optB88-vdW gives ordered Cs0.4Li0.6H (C2/m) a harmonic average of the effective mass of holes over crystal directions of 1.038 m₀.